First-principles data

BiSbSTe2 [R3m], sheet, 3 layers
functional: PBE+D3(BJ)
remark: doubtful
ionization potential: 4.71 eV